With r2SCAN, we obtain for Sc<sub>4</sub>Pt<sub>2</sub>AgGa (R-3m, rhombohedral) a formation energy from the elements of -0.90 eV/atom.